Calculated properties

DFT-PBEsol predicts that the band of the Si-O stretch of OH bonded to Si (mixed with the bend of OH bonded to Si; motion of the slab's own bonds; the higher in wavenumber of 2 such; 3 modes per cell) at the reacting site after the step O-H* + HfCp2Me2 → O-Hf(C5H5)2Me* + CH4 on OH-terminated α-cristobalite SiO2(101) with 4.9 single Si-OH groups per nm² (cell area 1.6 nm²) (remark: the product may have lower forms) has a d_avg of the bonds involved in the stretching mode of 1.632 Å.